Within strained cells' stresses (PBEsol), TlHoS2 (R-3m) (temperature: 300, carriers: holes, doping: 19) is found to have a longitudinal elastic modulus (AMSET input) of 93 GPa.
Bi2GeTe4 (R-3m) (temperature: 600, bands: hse06, carriers: holes, doping: 19) was studied in strained cells' stresses (r2SCAN+rVV10), where its longitudinal elastic modulus (AMSET input) equals 62 GPa.
Within strained cells' stresses (r2SCAN+rVV10), Rb2PtSe2 (Immm) (temperature: 300, bands: hse06, carriers: holes, doping: 19) is found to have a longitudinal elastic modulus (AMSET input) of 58 GPa.
Within strained cells' stresses (r2SCAN+rVV10), cinnabar HgTe (temperature: 300, carriers: electrons, doping: 19) is found to have a longitudinal elastic modulus (AMSET input) of 45 GPa.
pyrite-type MgSe2 (temperature: 300, carriers: holes, doping: 19) was studied in strained cells' stresses (r2SCAN+rVV10), where its longitudinal elastic modulus (AMSET input) equals 104 GPa.
Within strained cells' stresses (r2SCAN+rVV10), MgAl2Se4 (R-3m) is found to have a longitudinal elastic modulus (AMSET input) of 64 GPa.
Within strained cells' stresses (r2SCAN+rVV10), BaMg2Sb2 (P-3m1) (temperature: 600, carriers: holes, doping: 19) is found to have a longitudinal elastic modulus (AMSET input) of 78 GPa.
wolframite InTaO4 (temperature: 300, bands: hse06, carriers: holes, doping: 19) was studied in strained cells' stresses (r2SCAN), where its longitudinal elastic modulus (AMSET input) equals 292 GPa.
Within strained cells' stresses (r2SCAN+rVV10), TlScSe2 (R-3m) (temperature: 600, carriers: electrons, doping: 19) is found to have a longitudinal elastic modulus (AMSET input) of 91 GPa.
Within strained cells' stresses (r2SCAN), KNbS2 (P6_3/mmc) (temperature: 300, bands: hse06, carriers: holes, doping: 19) is found to have a longitudinal elastic modulus (AMSET input) of 144 GPa.
Within r2SCAN, MgSe (P6_3/mmc) (temperature: 300, carriers: holes, doping: 19) is found to have a longitudinal elastic modulus (AMSET input) of 78 GPa.
Within strained cells' stresses (r2SCAN+rVV10), MgSb2I2 (R-3m) (temperature: 300, bands: hse06, carriers: holes, doping: 19) is found to have a longitudinal elastic modulus (AMSET input) of 34 GPa.
Within strained cells' stresses (r2SCAN+rVV10), LiNbCl6 (R-3) (temperature: 300, bands: hse06, carriers: holes, doping: 19) is found to have a longitudinal elastic modulus (AMSET input) of 40 GPa.
Within strained cells' stresses (r2SCAN+rVV10), tetragonal AgI (P4/nmm) is found to have a longitudinal elastic modulus (AMSET input) of 26 GPa.
Within strained cells' stresses (r2SCAN), KNbN2 (Pna2_1) is found to have a longitudinal elastic modulus (AMSET input) of 97 GPa.
Within strained cells' stresses (r2SCAN), ordered inverse spinel Mg2SnO4 (P4_122) (temperature: 300, bands: hse06, carriers: electrons, doping: 19) is found to have a longitudinal elastic modulus (AMSET input) of 247 GPa.